First-principles data

crystal  space group  system  theory  result  measured
In2TiBr6  I4/m  -  r²SCAN+rVV10  ρ_calc 4.76 g/cc; ΔE vs. competing phases 11 meV per atom; cohesive energy of the solid 3.22 eV atom⁻¹  -
L21 Ti2FeAl  -  -  GGA-PBE  ρ_calc 4.99 g/cc; ΔE vs. competing phases 141 meV per atom; cohesive energy of the solid 5.00 eV atom⁻¹; DOS at E_F 1.23 per eV per atom  -
SiH4  P2_1/c  -  r²SCAN+rVV10  ρ_calc 0.87 g/cc; ΔE vs. competing phases 2 meV per atom; cohesive energy of the solid 2.83 eV atom⁻¹  -
LiMgH3  R3c  -  r²SCAN  ρ_calc 1.22 g/cc; ΔE vs. competing phases 9 meV per atom; cohesive energy of the solid 2.40 eV atom⁻¹  -
U4ZrTi  Pmmm  -  r²SCAN  ρ_calc 15.51 g/cc; ΔE vs. competing phases 76 meV per atom; cohesive energy of the solid 5.34 eV atom⁻¹; DOS at E_F 1.65 per eV per atom  -
HfNbMo  P4_122  -  GGA-PBE  ρ_calc 10.72 g/cc; cohesive energy of the solid 6.66 eV atom⁻¹; DOS at E_F 0.97 per eV per atom  -
RhSiTe3  R-3  -  r²SCAN+rVV10  ρ_calc 6.45 g/cc; ΔE vs. competing phases 31 meV per atom; cohesive energy of the solid 3.95 eV atom⁻¹  -
CrRhAs  P-62m  -  GGA-PBE  ρ_calc 8.52 g/cc; ΔE vs. competing phases 65 meV per atom; cohesive energy of the solid 4.53 eV atom⁻¹; DOS at E_F 0.79 per eV per atom  -
half-Heusler TiPdSn  -  -  r²SCAN+rVV10  ρ_calc 7.80 g/cc; ΔE vs. competing phases -83 meV per atom; cohesive energy of the solid 4.92 eV atom⁻¹  -
TiSiSb  P4/nmm  -  GGA-PBE  ρ_calc 6.04 g/cc; ΔE vs. competing phases 44 meV per atom; cohesive energy of the solid 4.65 eV atom⁻¹; DOS at E_F 0.46 per eV per atom  -
Ta4VSb4  I4/m  -  r²SCAN  ρ_calc 11.23 g/cc; cohesive energy of the solid 5.35 eV atom⁻¹; DOS at E_F 0.481 per eV per atom  -
KNaBe2H6  I4/mmm  -  r²SCAN  ρ_calc 1.19 g/cc; cohesive energy of the solid 2.60 eV atom⁻¹  -
Cs3NiO2(O2)2  C2/c  -  r²SCAN+U  ρ_calc 3.92 g/cc; ΔE vs. competing phases 25 meV per atom  -
LiSr2AlSi2  Pnma  -  r²SCAN  ρ_calc 3.12 g/cc; ΔE vs. competing phases 55 meV per atom; cohesive energy of the solid 3.45 eV atom⁻¹; DOS at E_F 0.02 per eV per atom  -
ThMgSn  I4/mmm  -  r²SCAN  ρ_calc 7.63 g/cc; ΔE vs. competing phases -77 meV per atom; cohesive energy of the solid 4.17 eV atom⁻¹; DOS at E_F 0.37 per eV per atom  -
Ba5Sb3  P4/mmm  no spin  r²SCAN  ρ_calc 4.83 g/cc; cohesive energy of the solid 3.35 eV atom⁻¹; DOS at E_F 0.254 per eV per atom  Ba5Sb3 (Mn5Si3 type, P63/mcm): density = 5.25 g/cm³ (X-ray diffraction)
BaPt5Sb3  Cmcm  -  r²SCAN  ρ_calc 12.48 g/cc; ΔE vs. competing phases 32 meV per atom; cohesive energy of the solid 4.84 eV atom⁻¹; DOS at E_F 0.33 per eV per atom  -
Ba2CuO2(OH)2  C2/c  -  r²SCAN+rVV10  ρ_calc 5.59 g/cc; ΔE vs. competing phases 28 meV per atom; cohesive energy of the solid 4.66 eV atom⁻¹; DOS at E_F 0.08 per eV per atom  -
AgAu2I3  P-42_1m  -  r²SCAN+rVV10  ρ_calc 7.68 g/cc; ΔE vs. competing phases 16 meV per atom; cohesive energy of the solid 2.63 eV atom⁻¹  -
Li7Lu3Cu2As6  P31m  -  r²SCAN  ρ_calc 6.49 g/cc; ΔE vs. competing phases 13 meV per atom; cohesive energy of the solid 3.72 eV atom⁻¹  -
PdPt2Hg  R-3m  non-spin-polarized  r²SCAN  ρ_calc 17.72 g/cc; cohesive energy of the solid 3.94 eV atom⁻¹; DOS at E_F 1.031 per eV per atom  -
LiInMo4S8  F-43m  -  r²SCAN  ρ_calc 4.92 g/cc; cohesive energy of the solid 4.51 eV atom⁻¹  -
Mg2Pt2Zn  I4/mmm  -  r²SCAN  ρ_calc 10.57 g/cc; ΔE vs. competing phases 140 meV per atom; cohesive energy of the solid 3.89 eV atom⁻¹; DOS at E_F 0.29 per eV per atom  -
BaNi4O8  R-3m  -  r²SCAN+U  ρ_calc 4.68 g/cc; ΔE vs. competing phases 41 meV per atom  -